Compound, Symmetry, Case, Method, Remark, net magnetic moment of the simulation cell (spin only) [μB], Largest atomic spin magnetic moment [μB]
AlGa2In3P6, Pm, "neutral P-site vacancy (site 1 of 6), supercell size: 24 atoms", PBEsol, "doubtful: the moment doesn't fit the electron count, so bands are partly filled on this k-mesh", 0.556, 0.063